Cs$_{2}$KMoBr$_{6}$ [Fm$\bar{3}$m] was studied in HSE06, where its magnetic moment equals 0.30 μB/atom. a (10$\bar{1}$0)-oriented D019 Fe$_{3}$Ge surface [P6$_{3}$/mmc] (thickness t = 8.8 Å) was studied in r²SCAN, where its magnetic moment equals 1.82 μB/atom. Within HSE06, a (100)-oriented copper(II) tantalate surface [P$\bar{1}$] (thickness t = 3.6 Å) (remark: not the ground state) is found to have a magnetic moment of 0.11 μB/atom. a (001)-oriented CuZn$_{2}$P$_{2}$O$_{8}$ surface [P$\bar{1}$] (thickness t = 12.3 Å) was studied in HSE06, where its magnetic moment equals 0.08 μB/atom. Within HISS, BaSr2Fe2O6 [I4/mmm] (remark: not the ground state) is found to have a magnetic moment of 0.91 μB/atom. A thin (100)-oriented layer of Fe$_{3}$Ir (film thickness ca. 8 Å, {0001} surface in the underlying hexagonal setting, Mn substitution at the outermost Fe positions) was studied in HISS, where its magnetic moment equals 2.92 μB/atom. The (010) surface of Mn2HfWO8 [Cmmm] (3.5 Å film) was studied in PBEsol (remark: not the ground state), where its magnetic moment equals 0.67 μB/atom. a (110)-oriented Hf$_{5}$Mn$_{4}$Ru surface [P4/mmm] (thickness t = 6.7 Å) was studied in PBEsol, where its magnetic moment equals 0.66 μB/atom.